Task: estimate the DD-PBE0 on HSE06 geometries result for an iron substitutional on yttrium (Fe_{Y}) in cubic yttrium sesquioxide in Ia-3, no. 206 (charge +1, spin 2, on the Y site with 6 O at a mean 2.28 Å, about Ci symmetry, nucleus: Y with 6 O at 2.23 to 2.43 Å, 3.47 Å from the atom with the most spin, mean of 2 alike) (remark: hardly checked against measurements for such a metal; the isotropic part lacks core polarization).
Answer: ⁸⁹Y Fermi contact coupling a_iso -0.86 MHz and ⁸⁹Y dipolar hyperfine coupling constant T (A∥ = A_iso + 2T) -0.15 MHz